Simulation summary

[SOGGA11] AlZn2Ag4 [Cmmm], Sn incorporated on the Al sublattice, 1 in every 4 substituted (remark: doubtful: it includes the strain energy of another functional's geometry): substitution energy = 0.09 eV
[PET-OMat-S (machine-learned potential)] Al3CoRhRu [P3m1], Fe incorporated on the Al sublattice (next to 6 Al, 3 Co, 2 Rh and 3 Ru), 1 in every 18 substituted: substitution energy = 1.65 eV
[PBEsol] triclinic CaGe2O5, Rh incorporated on the Ge sublattice (site 1 of 3), 1 in every 8 substituted (remark: doubtful: two programs disagree under PBEsol): substitution energy = 3.35 eV
[LDA] ordered RbMg0.5Cd0.5F3 [Fm-3m], Hg incorporated on the Cd sublattice, 1 in every 4 substituted (remark: doubtful: it includes the strain energy of another functional's geometry): substitution energy = 2.48 eV
[r²SCAN] In2SbSe [P4/mmm], Bi incorporated on the In sublattice (next to 2 Sb and 4 Se), 1 in every 16 substituted (remark: doubtful): substitution energy = 0.57 eV
[vdW-DF3-opt1] tetragonal PdS, Mg incorporated on the Pd sublattice (site 2 of 3), 1 in every 16 substituted (remark: doubtful: it includes the strain energy of another functional's geometry): substitution energy = -1.47 eV
[r2SCAN+rVV10] SnSb2Te4 [R-3m], Hg substituting for Sb, 1 in 8: substitution energy = 0.20 eV
[r²SCAN] PbFCl-type GdOCl, Se incorporated on the Cl sublattice, 1 in every 8 substituted: substitution energy = 3.24 eV
[r²SCAN] PbB4O7 [Pmn21], S incorporated on the O sublattice (site 1 of 4), 1 in every 28 substituted (remark: doubtful: the cell isn't fully relaxed): substitution energy = 4.70 eV
[optPBE-vdW] Bi3SbSe3Te3 [Cm], Hf incorporated on the Bi sublattice (site 2 of 3), 1 in every 9 substituted: substitution energy = -1.61 eV
[PET-MAD-S 1.6 (machine-learned potential)] In6YLa [P4/mmm], Zn incorporated on the In sublattice (next to 8 In, 2 La and 2 Y), 1 in every 24 substituted: substitution energy = 0.48 eV
[r²SCAN] Ta2O5 [Cmmm], Se incorporated on the O sublattice (site 3 of 3), 1 in every 30 substituted: substitution energy = 4.82 eV
[PBEsol] BiCu2Pd9 [P4/mmm], Au incorporated on the Pd sublattice (site 2 of 4), 1 in every 18 substituted: substitution energy = -0.11 eV
[r²SCAN] MgP2 [Cmce], Pb substituting for P (3-fold site), 1 in 48: substitution energy = 2.18 eV
[HSE06] gamma-AlTi, Ag incorporated on the Al sublattice, 1 in every 16 substituted: substitution energy = 1.20 eV
[r2SCAN+SOC] MgPtAl5 [P4/mmm], Pb substituting for Al (11-fold site), 1 in 20: substitution energy = 1.48 eV
[PET-OMat-S (machine-learned potential)] Ag2Au2Mg3 [C2/m], In incorporated on the Mg sublattice (next to 2 Ag, 6 Au and 6 Mg), 1 in every 12 substituted: substitution energy = 0.65 eV
[PET-OMat-S (machine-learned potential)] Cr2WTa [Fm-3m], vanadium incorporated on the Cr sublattice, 1 in every 16 substituted: substitution energy = 0.01 eV
[PBEsol] TaGdO4 [P2/c], Co incorporated on the Ta sublattice, 1 in every 4 substituted: substitution energy = 9.10 eV
[vdW-DF2] Nb5Te4 [I4/m], Ga incorporated on the Nb sublattice (12-fold site), 1 in every 25 substituted (remark: doubtful: it includes the strain energy of another functional's geometry): substitution energy = -3.68 eV
[HSE06] chalcopyrite CdGeAs2, Be incorporated on the Cd sublattice, 1 in every 8 substituted (remark: doubtful: it includes the strain energy of another functional's geometry): substitution energy = 0.28 eV
[MS-B86bl] MnFe2Si [Fm-3m], Pb substituting for Mn, 1 in 8 (remark: doubtful: it includes the strain energy of another functional's geometry): substitution energy = 3.80 eV
[r²SCAN] Ti5Si2Bi [Fmmm], As incorporated on the Si sublattice, 1 in every 8 substituted: substitution energy = -0.52 eV
[HSE06] AlGa2In3As6 [Pmm2], Si incorporated on the Ga sublattice, 1 in every 4 substituted (remark: doubtful: the cell isn't fully relaxed): substitution energy = 1.68 eV
[BEEF-vdW] IrWO6 [Fm-3m], Mo incorporated on the W sublattice, 1 in every 4 substituted (remark: doubtful: it includes the strain energy of another functional's geometry): substitution energy = 0.84 eV
[r²SCAN] ZrGeO4 [C2/c], Ru substituting for Zr, 1 in 4: substitution energy = 10.40 eV
[SOGGA11] Bi3Mg4Cs [P4/mmm], Zn incorporated on the Mg sublattice, 1 in every 16 substituted: substitution energy = 0.90 eV
[r²SCAN] AlPtRuTi [P4mm], Nb incorporated on the Ti sublattice, 1 in every 8 substituted: substitution energy = 1.50 eV
[r²SCAN] Na3Sn2F6Cl [R-3c], Pb substituting for Na (site 2 of 2), 1 in 6: substitution energy = 3.56 eV
[HSE06] CdKFr2F6 [I4/m], S incorporated on the F sublattice (site 1 of 2), 1 in every 18 substituted (remark: doubtful: it includes the strain energy of another functional's geometry): substitution energy = 3.65 eV
[r²SCAN] Au5Pt5Ba2 [Pmmm], Pd incorporated on the Au sublattice (6-fold site), 1 in every 10 substituted: substitution energy = 0.15 eV
[LDA] PtTiO4 [I41md], P incorporated on the O sublattice (next to 2 Pt and 1 Ti), 1 in every 24 substituted (remark: doubtful: it includes the strain energy of another functional's geometry): substitution energy = 4.07 eV